Simulation summary

crystal	system	functional	remark	result
bare NiAl(110)	surface Ni atom (bonded to 6 Al and 4 Ni, and to C of the adsorbate; level with the adsorbate-free surface's top heavy atom) beside reacted CF3 (split into CF2 (on Ni) and F (on Al)), coverage 1.08 per nm²	RPBE ΔSCF on r2SCAN+rVV10 geometries	its lab check passed, but had no case like this; other products may be lower	core-level Ni 2p3/2 binding energy (from the Fermi level, calibrated to one measured line) 853.54 eV; core-level Ni 2p3/2 binding-energy shift (relative to the substrate's own line) 0.67 eV
NiSi(010) (clean surface, Pnma indexing, b = shortest axis)	surface Ni atom (bonded to 5 Si, and to Ga of the adsorbate; 0.1 Å below the adsorbate-free surface's top heavy atom) beside intact adsorbed GaMe3, adsorption density 0.89 nm⁻²	PBEsol ΔSCF on r2SCAN+rVV10 geometries	its lab check passed, but had no case like this; the thin slab distorts; the surface is metastable, as it has a lower form; its calibration, in a metal, may not carry over; at best metastable, as a reacted form is lower	core-level Ni 2p3/2 binding energy (from the Fermi level, calibrated to one measured line) 853.09 eV
gaseous bis(1-dimethylamino-2-methyl-2-propoxo)nickel (Ni(dmamp)2)	Ni atom (bonded to 2 O and 2 N), one molecule in free space	RPBE ΔSCF on r2SCAN+rVV10 geometries	its lab check passed, but lacked some of these elements; its calibration, in a metal, may not carry over; functionals disagree widely; less sure for a transition metal in a compound	core-level Ni 2p3/2 binding energy (from the vacuum level, calibrated to one measured line) 858.58 eV
pristine Ru(0001)	Ni atom (in C3NiO3; bonded to 3 C, and to 3 Ru of the surface) of the adsorbed product of the step Ni(CO)4 → Ni(CO)3* + CO*, adsorption density 0.99 nm⁻²	PBEsol ΔSCF on r2SCAN+rVV10 geometries	its lab check passed, but had no case like this; its calibration, in a metal, may not carry over; the product may have lower forms; less sure for a transition metal in a compound	core-level Ni 2p3/2 binding energy (from the Fermi level, calibrated to one measured line) 852.66 eV